First-principles data

At the DFT-r2SCAN level, GeRh₂Y (#139) shows a plasma energy of 4.79 eV, an rms electron group velocity at E_F of 7.35 ×10⁵ m/s, an electrical resistivity times electron MFP of 16.1 ×10⁻¹⁶ Ω m², a minimum plasma frequency of 2.34 eV, a maximum plasma frequency of 7.61 eV and a product of bulk resistivity and mean free path (ρ_0λ) along the optimal axis of 6.43 ×10⁻¹⁶ Ω m².
According to DFT-r2SCAN, Sr6Ge5N2 (Pmmn) has a plasma energy of 1.88 eV, an rms electron group velocity at E_F of 5.50 ×10⁵ m/s, an electrical resistivity times electron MFP of 76.9 ×10⁻¹⁶ Ω m², a minimum plasma frequency of 0.32 eV, a maximum plasma frequency of 3.16 eV and a product of bulk resistivity and mean free path (ρ_0λ) along the optimal axis of 27.2 ×10⁻¹⁶ Ω m².
According to DFT-r2SCAN, RhSmZn (#62) has a plasma energy of 3.87 eV, an rms electron group velocity at E_F of 4.89 ×10⁵ m/s, an electrical resistivity times electron MFP of 17.2 ×10⁻¹⁶ Ω m², a minimum plasma frequency of 2.94 eV, a maximum plasma frequency of 4.55 eV and a product of bulk resistivity and mean free path (ρ_0λ) along the optimal axis of 12.0 ×10⁻¹⁶ Ω m².
At the DFT-r2SCAN level, MnPd3Ga2 (P4/mmm) shows a plasma energy of 4.95 eV, an rms electron group velocity at E_F of 6.04 ×10⁵ m/s, an electrical resistivity times electron MFP of 13.3 ×10⁻¹⁶ Ω m², a minimum plasma frequency of 3.41 eV, a maximum plasma frequency of 5.56 eV and a product of bulk resistivity and mean free path (ρ_0λ) along the optimal axis of 10.5 ×10⁻¹⁶ Ω m².